Computed values

MnO₇RuS (P1̄) by r2SCAN+U+rVV10 → cell volume per atom 10.8 Å³ per atom
Mn₂Ni₂SbSi (I4̄2d) by DFT-r2SCAN → cell volume per atom 15.3 Å³ per atom